First-principles data

NiIr5 (P-6m2)
functional: r2SCAN+rVV10
heat of formation: 0.04 eV atom⁻¹

CuSi2P3 (Cmc21)
functional: r2SCAN+rVV10
heat of formation: -0.26 eV atom⁻¹

Li4ZnGaAl2 (P-4m2)
functional: r2SCAN
heat of formation: -0.28 eV atom⁻¹

LiZrRuH6 (F-43m)
functional: r2SCAN
heat of formation: -0.38 eV atom⁻¹

Li6B2H (P-6m2)
functional: r2SCAN
heat of formation: -0.14 eV atom⁻¹

In2HSe3I (Cm)
functional: r2SCAN+rVV10
heat of formation: -0.47 eV atom⁻¹

SrCrF6 (P-1)
functional: r2SCAN+U
heat of formation: -3.31 eV atom⁻¹

LaCuPb (P6_3mc)
functional: r2SCAN
heat of formation: -0.54 eV atom⁻¹

Ta2V3Ga (Cm)
functional: r2SCAN
heat of formation: -0.21 eV atom⁻¹

Sc3Ir3GeP2 (P-62m)
functional: r2SCAN
heat of formation: -1.26 eV atom⁻¹

Cr3Pt (Pm-3n)
functional: BEEF-vdW
heat of formation: -0.06 eV atom⁻¹

MgTiN2 (Pmmn)
functional: HSE06
heat of formation: -1.12 eV atom⁻¹

HBO2 (P2_12_12_1)
functional: r2SCAN+rVV10
heat of formation: -2.02 eV atom⁻¹
experiment: HBO2 (phase not stated): formation enthalpy -794.25 kJ/mol (298.15 K)

L10 TiGa (P4/mmm)
functional: r2SCAN+rVV10
heat of formation: -0.55 eV atom⁻¹

LiBiTe2 (P3m1)
functional: r2SCAN+rVV10
heat of formation: -0.58 eV atom⁻¹

TbPdCuP2 (I-4m2)
functional: r2SCAN
heat of formation: -0.87 eV atom⁻¹

MoTeSe (P-3m1)
functional: r2SCAN+D4
heat of formation: -0.51 eV atom⁻¹

rock-salt LuTe
functional: r2SCAN
heat of formation: -1.24 eV atom⁻¹

RbScO2 (P6_3/mmc)
functional: HSE06
heat of formation: -2.77 eV atom⁻¹

KBaN (F-43m)
functional: r2SCAN
heat of formation: -0.07 eV atom⁻¹

Li2CuAl (R-3m)
functional: r2SCAN+rVV10
heat of formation: -0.14 eV atom⁻¹

KSbCl4 (Ama2)
functional: r2SCAN+rVV10
heat of formation: -1.51 eV atom⁻¹

NaAlP2S6 (Fdd2)
functional: r2SCAN
heat of formation: -0.76 eV atom⁻¹

ordered In0.5Al0.5O (Pbca)
functional: r2SCAN
heat of formation: -2.26 eV atom⁻¹